Calculated properties

Compound	Symmetry	Case	Method	Remark	Result	experimental value
Ge_Se point defect in suspended monolayer 1T-PtSe2	-	-	r2SCAN+rVV10+SOC	such values missed their lab check	transition level ε(+/0) measured from the VBM -0.18 eV; transition level ε(+/0) measured down from the CBM 1.57 eV; (+1/0) transition level referenced to vacuum -5.93 eV; transition level ε(0/−) measured from the VBM 1.10 eV; transition level ε(0/−) measured down from the CBM 0.29 eV; (0/-1) transition level referenced to vacuum -4.65 eV	-
gallium(III) antimonide	-	Mg(i)	r2SCAN+rVV10 with HSE06 band edges + a hydrogenic model with r2SCAN's band mass	an unsure finite-size correction; a lower state may be missing; spin-orbit coupling matters here, and is left out	transition level ε(2+/+) measured from the VBM 0.87 eV; transition level ε(2+/+) measured down from the CBM 0.01 eV; transition level ε(+/0) measured from the VBM 0.88 eV; transition level ε(+/0) measured down from the CBM 0.00 eV	-
4H-carborundum	-	Fe(Si), in its lowest form at each charge	DD-r2SCAN	the spin is unsure; not checked against measurements	transition level ε(+/0) measured from the VBM 0.68 eV; ∂(ε(+1/0) − E_VBM)/∂P 7 meV/GPa; pressure coefficient of EC − ε(+1/0) -4 meV/GPa	-
rhombohedral yttrium oxide fluoride	R-3m, rhombohedral	C(Y)	r2SCAN with HSE06 band edges	an unsure finite-size correction; a charge may not be stable; the host's gap may be too narrow; this method missed its lab check	transition level ε(2−/3−) measured from the VBM 5.16 eV; transition level ε(2−/3−) measured down from the CBM 1.48 eV	-
c-diindium trioxide	-	N(i)	hybrid DFT (HSE06)	a lower state may be missing; a charge may not be stable; the host's gap may be too narrow; this method missed its lab check	transition level ε(2+/+) measured from the VBM 2.08 eV; transition level ε(2+/+) measured down from the CBM 0.53 eV; transition level ε(+/0) measured from the VBM 2.21 eV; transition level ε(+/0) measured down from the CBM 0.39 eV	-
additional Sn atom in F-doped silica glass (SiOF) with 7% F	-	mean over cells' lowest sites	HSE06 on r2SCAN geometries	not checked against measurements; the glass is a bond-switching model	transition level ε(2+/+) measured from the VBM 3.16 eV; transition level ε(+/0) measured from the VBM 4.75 eV	-
indium monoarsenide	-	Zn(In)	HSE06 + a hydrogenic model with r2SCAN's band mass	spin-orbit coupling matters here, and is left out; this method missed its lab check	transition level ε(0/−) measured from the VBM 0.02 eV; transition level ε(0/−) measured down from the CBM 0.40 eV	InAs (F-43m): defect level above the valence band = 10 meV (for Zn, acceptor); InAs (zincblende, F-43m): defect level above the valence band = 0.01 eV (for Zn, shallow acceptor)
tausonite (strontium titanium trioxide)	-	Y(Sr)	HSE06 + a hydrogenic model with r2SCAN's band mass	the host's gap is unsure; this method missed its lab check	transition level ε(+/0) measured from the VBM 3.33 eV; transition level ε(+/0) measured down from the CBM 0.00 eV	-
antiferroelectric lead(II) zirconate	-	Au(Zr)	hybrid DFT (HSE06)	spin-orbit coupling matters here, and is left out; less sure for a partly filled d or f shell; the host's gap is unsure	transition level ε(+/−) measured from the VBM 1.02 eV; transition level ε(+/−) measured down from the CBM 2.87 eV; transition level ε(−/3−) measured from the VBM 1.22 eV; transition level ε(−/3−) measured down from the CBM 2.66 eV	-
m-hafnium(IV) oxide	-	Re(Hf), net spin 1 μB at charge -2 and 0 μB at charge -3, in a metastable form at charge -2	HISS	one charge is never the lowest (negative U); this method missed its lab check	transition level ε(2−/3−) measured from the VBM 5.67 eV; transition level ε(2−/3−) measured down from the CBM 0.91 eV	-
zinc monoxide	-	Pd(Zn), net spin 2 μB at charge +2 and 3 μB at charge +1	DFT (r2SCAN)	one charge would lose its carrier to a band; this method missed its lab check	transition level ε(2+/+) measured from the VBM -0.52 eV; transition level ε(2+/+) measured down from the CBM 1.78 eV	-
bromellite (beryllium monoxide)	-	Ge(Be)	DD-RSH-CAM	not converged with the cell's size; the host's gap may be too wide	transition level ε(2−/4−) measured from the VBM 9.70 eV; transition level ε(2−/4−) measured down from the CBM 1.97 eV	-
rhombohedral diantimony tritelluride	R-3m, rhombohedral	Cu(i)	DD-RSH-CAM + a hydrogenic model with r2SCAN's band mass	an unsure finite-size correction; a lower state may be missing; spin-orbit coupling matters here, and is left out; less sure for a partly filled d or f shell; this method missed its lab check	transition level ε(+/0) measured from the VBM 0.28 eV; transition level ε(+/0) measured down from the CBM 0.00 eV	-
Ga_Sn in free-standing puckered monolayer SnS	-	-	rev-vdW-DF2	one charge is never the lowest in HSE06 (negative U); such values missed their lab check	transition level ε(+/0) measured from the VBM 0.86 eV; transition level ε(+/0) measured down from the CBM 0.65 eV; (+1/0) transition level referenced to vacuum -3.93 eV; transition level ε(0/−) measured from the VBM 0.62 eV; transition level ε(0/−) measured down from the CBM 0.88 eV; (0/-1) transition level referenced to vacuum -4.17 eV	-
aluminium arsenide	-	Cr(i)	hybrid DFT (HSE06)	a lower state may be missing; less sure for a partly filled d or f shell; a charge may not be stable; this method missed its lab check	transition level ε(2+/+) measured from the VBM 0.01 eV; transition level ε(2+/+) measured down from the CBM 2.08 eV	-
ZrO2	P42/nmc	Ca on Zr's site	DD-RSH-CAM	-	transition level ε(0/2−) measured from the VBM 2.08 eV; transition level ε(0/2−) measured down from the CBM 4.59 eV	-